LiLu₂Pt (Fm3̄m, no. 225) by PET-OMAD-S (machine-learned potential) => E_f -0.77 eV per atom
Al2PAs (R3m), neutral Al vacancy (next to 1 As and 3 P), 28-atom cell, from the pure elements by PBE+D3 (remark: doubtful: it includes the strain energy of another functional's geometry) => defect formation energy 4.96 eV
Sn4As3 (R-3m), (10-11) surface, 7.0 Å film by r2SCAN => density of states within about 0.2 eV of the Fermi energy 0.281 states/eV per atom
ZnSiN2 (R-3m), (11-20) surface, 4.2 Å film by SevenNet-0+D3(BJ) (machine-learned potential) => γ_surf 2.63 J/m^2